Within HSE06 ΔSCF on r2SCAN+rVV10 geometries, a C atom (bonded to 3 H and N; one of 4 alike) of intact adsorbed SiMe2(NMe2)2 on a-Al2O3 functionalized with OH at 7.2 groups/nm² (areal coverage of 0.90 per square nanometer) (remark: not checked against measurements; one small patch, and a learned potential made the glass; the surface is metastable, as it has a lower form) is found to have a C 1s core-level shift with respect to C bound to 3 H and N in gaseous bis(dimethylamino)dimethylsilane of 0.24 eV. the transition state in the aqueous oxidation of the Si-Si bond of Si(SiH3)(OH)2-SiH3 (a cluster model of silicon) by ClO⁻ (3 further explicit waters, etchant at 1 mol/L, one-step oxidation; at this point: 2 Si-O bonds form, Si-Si breaks and O-Cl breaks) was studied in B3LYP-D4/C-PCM, where its Si-Si bond distance (bond to the leaving group) equals 2.350 Å, its magnitude of the imaginary wavenumber equals 87 cm-1, its interatomic distance r(Si-O) for the developing bond equals 2.413 Å and its angle of the bond being formed to the leaving-group bond equals 73 degrees. Y-doped polar orthorhombic HfO2 (Pca2₁) with Y on 12.5% of cation sites, compensating vacancies on 3.12% of O sites, and the dopants filling adjacent cation planes normal to b in turn (uniform P → −P switching, polar ↔ spacer layer conversion, unstressed Hf28Y4O62 cell) was studied in r2SCAN (remark: not checked against measurements), where its activation barrier for ferroelectric switching equals 57.7 meV per formula unit, its energy offset of the reversed-polarization state from the starting state, without dopant migration equals 32.6 meV per formula unit and its ferroelectric polarization Ps along c, half of the total reversal 2P_s equals 40.6 μC cm⁻². A Pd_Zn center in cubic ZnTe (optimal growth conditions for doping, Pd at -0.45 eV and Zn at -0.77 eV on a chemical-potential scale where the pure elements are 0) was studied in r2SCAN+rVV10 with HSE06 band edges (remark: the defect may not keep this charge in a larger cell; not checked against measurements), where its E_f(q = +2, EF = E_VBM) equals 1.65 eV. Within r2SCAN on HSE06 geometries, La on Hf's site next to Si on Hf's site in HfSiO4 (space group I41/amd) (charge -2, spin 1/2, about C1 symmetry, nucleus: O with 1 Si at 1.59 Å and 1 Hf at 2.09 Å, 2.66 Å from the atom with the most spin) is found to have an e²qQ/h for ¹⁷O of -2.51 MHz and a Voronoi spin population of the atom of 0.061 electrons. the reconstructed C54 TiSi2(001) slab with 11.5 Br per nm² adsorbed (in-plane supercell area: 1.57 nm2) was studied in r2SCAN+rVV10 (remark: a rebuilt layer, which a real surface needn't reach), where its mean Bader charge before the modification, lifted surface Ti bonded to 5 Br of the added atoms equals 1.18 e, its mean net Bader charge after modification, lifted surface Ti atoms bonded to 5 added Br atoms equals 1.75 e, its average length of the intact Ti–Si back bonds before surface modification (lifted surface Ti bonded to 5 added Br) equals 2.591 Å and its Ti–Si bond length following modification, averaged over the intact back bonds of raised surface Ti bonded to 5 added Br equals 2.509 Å. the transition state of the gas-phase silylation Co(EtCp)2 + SiH4 → Co(EtCp)(SiH3) + EtCpH (doublet path; EtCpH: 1-ethylcyclopentadiene) was studied in ωB97X-D3(BJ), where its d(Co–C) of the breaking bond equals 2.00 Å, its MBO of the breaking Co–C bond equals 1.22, its d(H–Si) of the breaking bond equals 2.04 Å, its MBO of the breaking H–Si bond equals 0.25, its Co···Si separation in the nascent bond equals 2.28 Å and its Mayer bond order (MBO) of the Co–Si bond being formed equals 0.69. Within RPBE//r2SCAN+rVV10, the reaction Sr(CH3COO)2* → Sr vacancy + Sr(CH3COO)2(g) at a top Sr atom (originally bonded to 7 F) on SrF2(111) surface (in-plane supercell area: 1.29 nm2) (remark: not checked against measurements) is found to have a ΔE_des of the etch product of 3.50 eV. The recoil ejection of In from the surface of clean (110) surface of In0.5Ga0.5As (one trajectory with 6.059 eV imparted along the outward normal to In lying 0.71 Å below the uppermost atom and held to the surface by 3 In-As bonds, 1.46 nm² surface cell at 0 K) was studied in r2SCAN molecular dynamics, where its force on indium directed back towards the surface at 147.81 fs equals 0.89 eV/Å, its force on indium directed back towards the surface at 179.23 fs equals 0.81 eV/Å, its force on indium directed back towards the surface at 208.63 fs equals 0.62 eV/Å and its force on indium directed back towards the surface at 244.63 fs equals 0.27 eV/Å. the reaction acac* → CH3CCHC(CH3)O* + O* on Al/Cu-terminated η2-CuAl(001) (axes b < c < a) (acac: acetylacetonate) was studied in rev-vdW-DF2 (remark: not checked against measurements), where its reaction energy E_rxn, non-interacting separate adsorbates equals -0.55 eV. Within r2SCAN+rVV10, a Be_Mo center in rhombohedral MoS2 (remark: the spin is unsure) is found to have a number of unpaired electrons (q = 0) of 2 and a m_loc(Be), q = 0, PAW-sphere projection of 0.01 μB. An O atom (bonded to 1 Ga and 2 Zn; 3.13 Å from the defect) at interstitial H (charge -1; as H on metal; nearest metals Zn at 1.7 Å, Zn at 1.7 Å, Ga at 2.6 Å, Ga at 3.0 Å and Zn at 3.4 Å) in amorphous gallium zinc oxide with an atomic Ga:Zn ratio of 1:1 was studied in HSE06 on r2SCAN geometries (remark: such values missed their lab check; a learned potential made the glass; the structure isn't a minimum in HSE06; usually not the lowest form at this charge), where its ¹⁷O quadrupolar coupling constant C_Q equals 4.53 MHz. A Ge_Sc center in ScAl (space group No. 221) (element-rich limits at μi = μi(pure element) or where a vacancy formation energy reaches zero, other compounds neglected) was studied in PBEsol on r2SCAN geometries (remark: not checked against measurements), where its solution energy of Ge under Sc-rich conditions, relative to bulk Ge equals 1.28 eV and its solution energy of Ge under Al-rich conditions, relative to bulk Ge equals 0.34 eV. Within PBEsol ΔSCF on r2SCAN+rVV10 geometries, an F atom (bonded to W, and to Ta of the surface; F-W 2.10 Å, F-surface Ta 2.13 Å; one of 4 alike) of intact adsorbed WF6 on distorted form of the adsorbate-free c-TaN(100) surface (areal coverage of 0.65 per square nanometer) (remark: not checked against measurements; the thin slab distorts; the surface is metastable, as it has a lower form; a lower magnetic state wasn't used; the slab is probably too thin, so it may be 0.4 eV off; a bond of the surface opens) is found to have a ΔBE(F 1s) vs. F bonded to W in WF6(g) (adsorbate-free surface work function Φ added) of -4.53 eV. Within optB86b-vdW on r2SCAN geometries, an Os_C center in WC (space group No. 187) (remark: not checked against measurements) is found to have an Os impurity formation energy, referenced to bulk Os and diamond of 8.57 eV. Within rev-vdW-DF2, Zr(CH3C(CH2)CH3)Cp2Cl adsorbed on Al-terminated D023-ZrAl3(110) is found to have a nearest surface Al distance from adsorbate C of 2.08 Å, a nearest surface Al distance from adsorbate Cl of 2.40 Å, a longest zirconium-carbon bond length in the adsorbate of 2.58 Å, an intra-adsorbate Zr–H bond length of 2.32 Å, a longest carbon-carbon bond length in the adsorbate of 1.52 Å and an intra-adsorbate Zr–Cl bond length of 2.69 Å.